Calculated properties

crystal, symmetry, case, method, remark, result
Ce2Ni2Sn, Immm, "(010) surface, 8.6 Å film", r2SCAN meta-GGA, doubtful: it includes the strain energy of another functional's geometry, surface energy γ 1.04 J/m^2
Ca3LaInSnGe4, Pm, -, r2SCAN meta-GGA, -, mean atomic volume 24.9 Å3/atom
MoReS4, Cm, "nanosheet, 2 layers", r2SCAN+D3(BJ), -, cleaving energy 0.48 J/m^2
Mg4Ag3In, P4/mmm, "In-site Ga (Ga_In), 1 in 4", r2SCAN+SOC, -, density of electronic states g(E) within roughly 0.4 eV on either side of the Fermi level 0.257 states/eV per atom
MgPbSe2(11-20) surface, R3m, 8.0 Å film, HSE06 hybrid DFT, -, calculated direct band gap 2.627 eV
double perovskite Sr2AlTaO6, Fm-3m, "Sr-site Na (Na_Sr), 1 in 8", GGA-PBEsol, -, calculated largest spacing between adjacent energy levels near the Fermi level 3.741 eV; calculated highest occupied to lowest unoccupied eigenvalue gap 0.000 eV
ZnAlPS, -, "film, in (11-20) orientation,, about 13 Å thick (on the ordered crystal's own axes), with As for the outermost P", r2SCAN meta-GGA, -, electron affinity χ 3.85 eV
HfGe5N8, R-3m, "neutral missing N atom (v_N) (next to 3 Ge and 1 Hf), 28-atom cell, from the pure elements", r2SCAN meta-GGA, doubtful, formation energy 1.73 eV